formula, symmetry, case, theory, work function [eV]
Fe2CoAu, Pmmm, "(110) surface, 4.3 Å film", DFT-PBEsol, 4.9
monoclinic Se6Sn2Ti, "C2/m, no. 12", "nanosheet, 1 ML", PBE+D3(BJ), 5.6
TiSnS4, C2/m, "sheet, 2 layers", DFT-PBE, 6.3
GeSe, -, "Al substituting for Ge in a sheet, 25% Al", MS2, 3.7